Calculated properties

- orthorhombic Sr3Pt3Al (Cmcm, #63): r²SCAN imaginary part of the dielectric constant due to interband transitions at 0.5 eV 83, imaginary part of the dielectric constant due to interband transitions at 0.75 eV 45, imaginary part of the dielectric constant due to interband transitions at 1 eV 23, imaginary part of the dielectric constant due to interband transitions at 1.25 eV 18, imaginary part of the dielectric constant due to interband transitions at 1.5 eV 14, imaginary part of the dielectric constant due to interband transitions at 2 eV 8.9